First-principles data

LaZn2Ga2 in I4/mmm by r2SCAN => formation energy -0.59 eV/atom
La5Ru2Ge in I4/mcm by r2SCAN => formation energy -0.47 eV/atom
AuFeNaI₅ in C2/c by r2SCAN+U+rVV10 => formation energy -0.46 eV/atom
Ni₉V₂As in P4/mmm by r2SCAN => formation energy -0.16 eV/atom
Cr₅NiO₉ in P-3 by r2SCAN+U => formation energy -2.15 eV/atom
HoTmO₄H₂ in Pm by r2SCAN => formation energy -2.93 eV/atom
TmPdGe in Imm2 by r2SCAN => formation energy -1.05 eV/atom
SnLiCsBr₆ in P312 by r2SCAN+rVV10 => formation energy -1.26 eV/atom
MgYB₁₄ in Imma by r2SCAN => formation energy -0.25 eV/atom
SnBi2Te in P4/nmm by r2SCAN+rVV10 => formation energy -0.10 eV/atom
C14H14Br2O2Se in P-1 by r2SCAN+rVV10 => formation energy -0.12 eV/atom
FeLaC₂ in P4₁ by r2SCAN => formation energy -0.20 eV/atom
TaW4Si10 in I4/mmm by r2SCAN => formation energy -0.33 eV/atom
Ir₃NiLa₂Ge₄ in P-4m2 by r2SCAN => formation energy -0.79 eV/atom
BeGdRbSe₃ in Cmcm by r2SCAN+rVV10 => formation energy -1.61 eV/atom
CuSb₂ in Pnnm by r2SCAN => formation energy 0.09 eV/atom
PtTaTi₂N in P4/mmm by r2SCAN => formation energy -1.15 eV/atom
Sn₂NiSc₃ in Pnma by r2SCAN => formation energy -0.66 eV/atom
Ag₅LiCl₈ in I-4 by r2SCAN => formation energy -0.80 eV/atom
ZrNi4 in Imma by r2SCAN => formation energy -0.29 eV/atom
C₁₂H₁₂CuN₂O₇S in P-1 by r2SCAN+rVV10 => formation energy -0.46 eV/atom
SnMgFr₂ in Cmcm by r2SCAN => formation energy -0.20 eV/atom
Li2MoBr6 in R-3 by r2SCAN+U+rVV10 => formation energy -1.14 eV/atom
PtRh₃W in P-1 by r2SCAN => formation energy -0.18 eV/atom
CaAu2ZnAl in I-4m2 by r2SCAN => formation energy -0.61 eV/atom
FrMnF3 in Pm-3m by r2SCAN+U => formation energy -2.95 eV/atom
Lu6RuO12 in R-3 by r2SCAN => formation energy -3.26 eV/atom
C12H12CdI2N2 in C2/c by r2SCAN+rVV10 => formation energy -0.13 eV/atom
Sn₂Sc₆Ge in P-62m by r2SCAN => formation energy -0.71 eV/atom
TaYEu₂O₇ in Cmcm by r2SCAN => formation energy -3.38 eV/atom
Zn₂AuPd in Pmma by r2SCAN => formation energy -0.40 eV/atom
Ga₂InPd₈ in C2/m by r2SCAN => formation energy -0.51 eV/atom